Calculations on a Ti$_{\mathrm{Hf}}$ center in ferroelectric orthorhombic hafnia (charge +1, spin 1/2, about C1 symmetry, nucleus: Hf with 7 O at 2.09 to 2.23 Å, 2.13 Å from the atom with the most spin) with DD-PBE0 on HSE06 geometries (remark: hardly checked against measurements for such a metal; a lower, rearranged state exists; the electron may be partly the host's own; the isotropic part lacks core polarization) yield an isotropic component of the ¹⁷⁷Hf hyperfine tensor of -16.0 MHz and a ¹⁷⁷Hf anisotropic hyperfine parameter b (A∥ = a + 2b) of -0.51 MHz.

With HSE06, we obtain for Hf$_{\mathrm{In}}$-Zn$_{\mathrm{In}}$ in bixbyite indium(III) oxide (charge +1, spin 1/2, on the In site with 6 O at a mean 2.19 Å and the In site with 6 O at a mean 2.19 Å, about C1 symmetry, nucleus: Hf with 6 O at 2.04 to 2.20 Å, part of the defect, 5.07 Å from the atom with the most spin) (remark: a lower, rearranged state exists; the isotropic part lacks core polarization) an isotropic component of the ¹⁷⁷Hf hyperfine tensor of -0.34 MHz and a ¹⁷⁷Hf anisotropic hyperfine parameter b (A∥ = a + 2b) of 0.05 MHz.

Calculations on F$_{\mathrm{O}}$-F$_{\mathrm{O}}$ in HZO (HfZrO$_4$) (Pc) (polar orthorhombic phase, Hf and Zr in alternate (001) planes, charge +1, spin 1/2, on the O site with 1 Hf and 2 Zr at a mean 2.11 Å and the O site with 2 Hf and 1 Zr at a mean 2.11 Å, about C1 symmetry, nucleus: Hf with 7 O at 2.06 to 2.32 Å, 3.27 Å from the atom with the most spin) with PBEsol on HSE06 geometries (remark: hardly checked against measurements for such a metal; this charge is never the stable one; the isotropic part lacks core polarization) yield an isotropic component of the ¹⁷⁷Hf hyperfine tensor of -4.72 MHz and a ¹⁷⁷Hf anisotropic hyperfine parameter b (A∥ = a + 2b) of 2.07 MHz.

Calculations on Al on Si's site next to a vacancy of O in HfSiO4 (I41/amd) (charge 0, spin 1/2, about Cs symmetry, nucleus: Hf with 7 O at 2.05 to 2.24 Å, 3.64 Å from the atom with the most spin) with DD-PBE0 on HSE06 geometries (remark: the isotropic part lacks core polarization) yield an isotropic component of the ¹⁷⁷Hf hyperfine tensor of 76.7 MHz and a ¹⁷⁷Hf anisotropic hyperfine parameter b (A∥ = a + 2b) of 9.05 MHz.

With PBEsol on HSE06 geometries, we obtain for a Hf$_{\mathrm{Mg}}$ center in magnesium oxide (MgO) (charge 0, spin 1, about C2h symmetry, nucleus: Hf with 6 O at 2.19 to 2.22 Å, part of the defect and with the most spin) (remark: hardly checked against measurements for such a metal; another electronic state than HSE06's; not a gapped ground state in this method; the orbital term is left out, and may be large; the isotropic part lacks core polarization) an isotropic component of the ¹⁷⁷Hf hyperfine tensor of 50.0 MHz and a ¹⁷⁷Hf anisotropic hyperfine parameter b (A∥ = a + 2b) of 4.83 MHz.

With DD-PBE0 on HSE06 geometries, we obtain for Hf on Al's site next to Hf on Al's site in wurtzite AlN (P63mc) (charge 0, spin 1, about Cs symmetry, nucleus: Hf with 5 N at 2.05 to 2.90 Å, part of the defect and with the most spin, mean of 2 alike) (remark: hardly checked against measurements for such a metal; the ground state is unsure; the orbital term is left out, and may be large; the isotropic part lacks core polarization) an isotropic component of the ¹⁷⁷Hf hyperfine tensor of 59.1 MHz and a ¹⁷⁷Hf anisotropic hyperfine parameter b (A∥ = a + 2b) of 14.4 MHz.

With r2SCAN on HSE06 geometries, we obtain for F$_{\mathrm{O}}$-Hf$_{\mathrm{Al}}$ in θ-aluminum oxide (C2/m) (charge -1, spin 1/2, on the O site with 3 Al at a mean 1.83 Å and the Al site with 6 O at a mean 1.93 Å, about C1 symmetry, nucleus: Hf with 5 O at 2.07 to 2.38 Å and 1 F at 2.20 Å, part of the defect and with the most spin) (remark: hardly checked against measurements for such a metal; the orbital term is left out, and may be large; the isotropic part lacks core polarization) an isotropic component of the ¹⁷⁷Hf hyperfine tensor of 48.9 MHz and a ¹⁷⁷Hf anisotropic hyperfine parameter b (A∥ = a + 2b) of -13.3 MHz.

With PBEsol on HSE06 geometries, we obtain for Ga$_{\mathrm{Zr}}$-Hf$_{\mathrm{Zr}}$ in monoclinic zirconium dioxide (P2$_1$/c) (charge 0, spin 1/2, about C1 symmetry, nucleus: Hf with 7 O at 2.04 to 2.27 Å, part of the defect, 5.76 Å from the atom with the most spin) (remark: a lower, rearranged state exists; the isotropic part lacks core polarization) an isotropic component of the ¹⁷⁷Hf hyperfine tensor of -0.52 MHz and a ¹⁷⁷Hf anisotropic hyperfine parameter b (A∥ = a + 2b) of 0.00 MHz.